First-principles data

amorphous phase of InGaZnO4 (270 K/ps quench), In atom (with a share of the trapped electrons; neighbours O at 2.17, 2.24, 2.25 and 2.55 Å; nearest metal In at 2.86 Å; 0.99 Å from the defect) at an O vacancy (charge 0; the missing O was bonded to 2 In and 1 Ga; nearest metals In at 1.0 Å, In at 2.2 Å, Ga at 2.9 Å, Ga at 3.4 Å and Zn at 3.7 Å) by LAK ΔSCF on r²SCAN geometries (remark: not checked against measurements; a learned potential made the glass; the structure isn't a minimum in HSE06) => In 3d BE shift vs. mean In BE of the defect-free film -0.13 eV
amorphous Al2O3 on amorphous In3GaZn2O8, In atom (bonded to 3 O at 2.11 to 2.21 Å and 1 Ga at 2.71 Å; 1.6 Å from the defect's centre; 1.0 Å into the amorphous In3GaZn2O8 from the interface) at an O vacancy (charge 0; 0.1 Å into the amorphous In3GaZn2O8 from the interface) in a stack by HSE06 ΔSCF (remark: atoms' shifts narrowly missed their lab check; one small model of the interface; not converged with the cell's size) => In 3d chemical shift from the average binding energy in the bulk-like region of the amorphous In3GaZn2O8 in the absence of the defect 0.19 eV
a-InGaZnO (In:Ga:Zn = 2:2:1), In atom (with a share of the trapped electrons; neighbours O at 2.11, 2.21, 2.27 and 2.27 Å; nearest metal Ga at 2.58 Å; 4.55 Å from the defect) at interstitial H (charge -1; as a hydroxyl; nearest metals Zn at 2.4 Å, Ga at 2.5 Å, In at 2.5 Å, In at 3.0 Å and Ga at 3.2 Å) by r²SCAN ΔSCF (remark: not checked against measurements; a learned potential made the glass; it may ionize in a larger cell; metals trap two of the electrons, and in HSE06 such forms are almost never as stable as charge +1; without the cell's charged background, about 0.2 eV higher per unit of positive charge) => In 3d BE shift vs. mean In BE of the defect-free film -0.56 eV
a-InGaZnO (In:Ga:Zn = 4:2:3), In atom (with a share of the trapped electrons; neighbours O at 2.10, 2.18, 2.21 and 2.22 Å; nearest metal Ga at 2.91 Å; 4.66 Å from the defect) at interstitial H (charge -1; as a hydroxyl; nearest metals Ga at 2.4 Å, Zn at 2.5 Å, Ga at 2.8 Å, Ga at 2.9 Å and In at 3.0 Å) by LAK ΔSCF on r²SCAN geometries (remark: not checked against measurements; a learned potential made the glass; it may ionize in a larger cell; metals trap two of the electrons, and in HSE06 such forms are almost never as stable as charge +1; includes a lasting rearrangement of the glass; without the cell's charged background, about 0.2 eV higher per unit of positive charge) => In 3d BE shift vs. mean In BE of the defect-free film -0.65 eV
non-crystalline In-Zn oxide of metal composition In:Zn = 1:1, In atom (with a share of the trapped electrons; neighbours O at 2.16, 2.17 and 2.25 Å; nearest metal In at 2.93 Å; 4.36 Å from the defect) at interstitial H (charge -1; as a hydroxyl; nearest metals Zn at 2.5 Å, In at 2.6 Å, In at 2.7 Å, Zn at 2.8 Å and In at 2.8 Å) by HSE06 ΔSCF on r²SCAN geometries (remark: not checked against measurements; a learned potential made the glass; it may ionize in a larger cell; metals trap two of the electrons, and in HSE06 such forms are almost never as stable as charge +1; includes a lasting rearrangement of the glass; without the cell's charged background, about 0.2 eV higher per unit of positive charge) => In 3d BE shift vs. mean In BE of the defect-free film -0.56 eV
amorphous In-Ga-Zn oxide (In:Ga:Zn = 3:2:1), metal with a share of the trapped electrons at an O vacancy holding one H (charge -1; with two electrons trapped on metals) by r²SCAN ΔSCF (remark: not checked against measurements; a learned potential made the glass; without the cell's charged background, about 0.2 eV higher per unit of positive charge; most sites may ionize in a larger cell; some sites include a lasting rearrangement of the glass; most sites are probably less stable than at charge +1) => average In 3d chemical shift at 9 indium sites from the mean indium binding energy in the defect-free film -0.51 eV, lowest In 3d binding energy shift among 9 In sites with respect to the In average in the defect-free film -0.92 eV, In 3d BE shift vs. the defect-free film's In mean (highest of 9 sites occupied by In) -0.07 eV
non-crystalline In-Ga oxide of metal composition In:Ga = 3:1, In atom (with a share of the trapped electrons; neighbours O at 2.04, 2.10 and 2.13 Å; nearest metal Ga at 2.50 Å; 3.95 Å from the defect) at interstitial H (charge -1; as a hydroxyl; nearest metals Ga at 2.5 Å, Ga at 2.5 Å, In at 2.5 Å, In at 2.6 Å and In at 2.7 Å) by LAK ΔSCF on r²SCAN geometries (remark: not checked against measurements; a learned potential made the glass; metals trap two of the electrons, and in HSE06 such forms are almost never as stable as charge +1; without the cell's charged background, about 0.2 eV higher per unit of positive charge) => In 3d BE shift vs. mean In BE of the defect-free film -0.38 eV
non-crystalline In-Zn oxide of metal composition In:Zn = 1:3, In atom (neighbours O at 2.10, 2.11, 2.16, 2.19 and 2.20 Å; nearest metal Zn at 2.95 Å), non-defective cell, melt-quench realization 1 by r²SCAN ΔSCF (remark: not checked against measurements; a learned potential made the glass) => In 3d BE shift vs. mean In BE of the defect-free film 0.13 eV
amorphous In-Ga-Zn oxide (In:Ga:Zn = 5:1:3), In atom (neighbours O at 2.09, 2.18, 2.27, 2.28 and 2.40 Å; H at 1.78 Å; nearest metal Zn at 2.92 Å; 1.78 Å from the defect) at interstitial H (charge -1; as H on metal; nearest metals In at 1.8 Å, Zn at 1.9 Å, In at 2.7 Å, Zn at 2.8 Å and Zn at 3.6 Å) by LAK ΔSCF on r²SCAN geometries (remark: not checked against measurements; a learned potential made the glass; usually not the lowest form at this charge; without the cell's charged background, about 0.2 eV higher per unit of positive charge) => In 3d BE shift vs. mean In BE of the defect-free film -0.51 eV
a-Al2O3/a-InGaZnO4 stack, In atom (bonded to 3 O at 2.11 to 2.31 Å and 1 Al at 2.87 Å; 2.0 Å from the defect's centre; 0.9 Å into the amorphous InGaZnO4 from the interface) at an O vacancy (charge 0; 0.4 Å into the amorphous Al2O3 from the interface) in a stack by HSE06 ΔSCF (remark: atoms' shifts narrowly missed their lab check; one small model of the interface; includes a wider rearrangement of the stack) => In 3d CLS vs. the same atom with the defect absent -0.92 eV
a-InGaZnO (In:Ga:Zn = 2:1:1), metal atom (of those within 4 Å) whose 1s level changes most at interstitial H (charge +1) by HSE06 ΔSCF on r²SCAN geometries (remark: not checked against measurements; a learned potential made the glass; without the cell's charged background, about 0.2 eV higher per unit of positive charge; some sites include a lasting rearrangement of the glass) => average In 3d chemical shift at 17 indium sites from the mean indium binding energy in the defect-free film 0.22 eV, lowest In 3d binding energy shift among 17 In sites with respect to the In average in the defect-free film -0.20 eV, In 3d BE shift vs. the defect-free film's In mean (highest of 17 sites occupied by In) 0.69 eV, In 3d core-level shift (CLS) averaged over the 9 sites with 5 O as bonded neighbours and referenced to the mean In binding energy in the defect-free film 0.28 eV, In 3d core-level shift (CLS) averaged over the 8 sites with 6 O as bonded neighbours and referenced to the mean In binding energy in the defect-free film 0.16 eV
bixbyite In2O3 (No. 206), Bi_In center, charge +2, on the In site with 6 O at 2.18 Å, atom: In with 6 O at 2.10 to 2.30 Å, 3.4 Å from the defect by r²SCAN ΔSCF (remark: such values missed their lab check, which had only other elements) => ΔE_B(In 3d) relative to the same site in the perfect lattice 0.83 eV, In 3d core-level binding energy shift relative to the average over In sites in the perfect crystal 0.85 eV, initial-state contribution to the In 3d core-level shift relative to the same site in the perfect crystal 0.85 eV, final-state relaxation contribution to the In 3d BE shift from the perfect-lattice value at the same site -0.02 eV